First-principles data

Pm-3m SrTiO3(110) on P21/m TiS3(001), fit 2 / r2SCAN+rVV10 / interfacial work of separation: 0.321 J m-2 / shortest interfacial contact distance: 2.77 angstrom / dipole-induced potential shift at the interface: 0.0814 eV
stack of two LiOH monolayers / r2SCAN+rVV10 / work of adhesion: 0.303 J m-2 / tangential stiffness: 6.02 GPa/nm / interlayer gap measured between outermost atom centers: 0.581 angstrom
trigonal SnS$_2$(0001) on top of cubic MgSe$_2$(110) / r2SCAN+rVV10 / interfacial work of separation: 0.260 J m-2 / shortest interfacial contact distance: 2.79 angstrom / dipole-induced potential shift at the interface: 0.0446 eV
4H-CdBr$_2$(0001) [4H polytype] on top of cubic GaAs(111)B / r2SCAN+rVV10 / interfacial work of separation: 0.219 J m-2 / shortest interfacial contact distance: 2.72 angstrom / dipole-induced potential shift at the interface: -0.719 eV
cubic NaF(100)/tetragonal K₂PtCl₄(111), coincidence cell 2 / r2SCAN+rVV10 / interfacial work of separation: 0.142 J m-2 / shortest interfacial contact distance: 2.63 angstrom / dipole-induced potential shift at the interface: -0.742 eV
zinc-blende ZnTe(110) on top of rhombohedral AlF$_3$(11$\bar{2}$0) / r2SCAN+rVV10 / interfacial work of separation: 0.414 J m-2 / shortest interfacial contact distance: 2.05 angstrom / dipole-induced potential shift at the interface: -1.43 eV
α-MoB(001) on top of tetragonal MgF$_2$(100) / r2SCAN+rVV10 (remark: this method failed a lab check: work of separation) / interfacial work of separation: 0.768 J m-2
chalcopyrite MgGeAs$_2$(110) on top of mullite-type Bi$_2$Al$_4$O$_9$(100) / r2SCAN+rVV10 / interfacial work of separation: 0.786 J m-2 / shortest interfacial contact distance: 1.78 angstrom / dipole-induced potential shift at the interface: 1.27 eV
Pmc21 InGaN2(100) [wurtzite (11-20)] on I4/mcm AgAuF4(100) / r2SCAN+rVV10 / interfacial work of separation: 2.33 J m-2 / shortest interfacial contact distance: 1.82 angstrom / dipole-induced potential shift at the interface: -1.13 eV
Fm-3m PbSe(110) on Pca21 ZrO2(110) / r2SCAN+rVV10 / interfacial work of separation: 0.804 J m-2 / shortest interfacial contact distance: 2.33 angstrom / dipole-induced potential shift at the interface: 0.668 eV
Os(0001) on N-ended Ta2N(−12−11) (ε-Fe2N structure) / r2SCAN+rVV10 / interfacial work of separation: 4.36 J m-2 / W$_{ad}$ (capped at 2γ_metal): 4.36 J m-2 / wetting angle: 78.7 ° / interfacial separation: 1.57 angstrom
P63/mmc Nb4AlC3(0001) on P63mc AlN(11-20), fit 3 / r2SCAN+rVV10 (remark: this method failed a lab check: work of separation) / interfacial work of separation: 2.55 J m-2
cubic CaO(100) on top of orthorhombic SrSi$_6$N$_8$(100) / r2SCAN+rVV10 / interfacial work of separation: 1.78 J m-2 / shortest interfacial contact distance: 1.76 angstrom / dipole-induced potential shift at the interface: -4.12 eV
fcc Ag(111) on top of Td-WTe$_2$(001) / r2SCAN+rVV10 / interfacial work of separation: 0.795 J m-2 / shortest interfacial contact distance: 2.77 angstrom / interfacial contact potential: -0.0784 eV
tetragonal CaMoO$_4$(001) on top of tetragonal Zr$_3$GeO$_8$(001) / r2SCAN+rVV10 / interfacial work of separation: 2.16 J m-2 / shortest interfacial contact distance: 2.21 angstrom / dipole-induced potential shift at the interface: -0.435 eV
P4/nmm PbClF(001) on P4/nmm ThOTe(001) / r2SCAN+rVV10 / interfacial work of separation: 0.479 J m-2 / shortest interfacial contact distance: 3.40 angstrom / dipole-induced potential shift at the interface: 0.204 eV
β-PbF$_2$(111) on top of trigonal Ge$_2$Sb$_2$Te$_5$(0001) / r2SCAN+rVV10 / interfacial work of separation: 0.347 J m-2 / shortest interfacial contact distance: 3.59 angstrom / dipole-induced potential shift at the interface: 0.0901 eV
cubic GaP(100) on top of ilmenite-type CaSnO$_3$(10$\bar{1}$4), lattice match 2 / r2SCAN+rVV10 / interfacial work of separation: 0.969 J m-2 / shortest interfacial contact distance: 1.86 angstrom / dipole-induced potential shift at the interface: 0.735 eV
hexagonal Hf$_2$S(0001) on top of rock-salt MgO(100) / r2SCAN+rVV10 (remark: this method failed a lab check: work of separation) / interfacial work of separation: 1.28 J m-2
P63/mmc Ti(0001) on Fd-3m Ge(111), fit 2 / r2SCAN+rVV10 (remark: this method failed a lab check: work of separation) / interfacial work of separation: 3.17 J m-2
V(110)–MgAl$_2$O$_4$(001) interface / r2SCAN+rVV10 (remark: this method failed a lab check: a work of adhesion's change between two substrates) / interfacial work of separation: 1.23 J m-2 / W$_{ad}$ (capped at 2γ_metal): 1.23 J m-2 / wetting angle: 125 °
Fm-3m Pt(110) on R-3m B6As(01-12) / r2SCAN+rVV10 (remark: this method failed a lab check: work of separation) / interfacial work of separation: 3.46 J m-2
cubic NaBr(100) on top of SnSe(010) [Cmcm] / r2SCAN+rVV10 / interfacial work of separation: 0.281 J m-2 / shortest interfacial contact distance: 3.37 angstrom / dipole-induced potential shift at the interface: -0.291 eV
rhombohedral PdCoO$_2$(0001) on top of cubic TbHg(110), lattice match 3 / r2SCAN+rVV10 / interfacial work of separation: 4.71 J m-2 / shortest interfacial contact distance: 2.12 angstrom / interfacial contact potential: 4.12 eV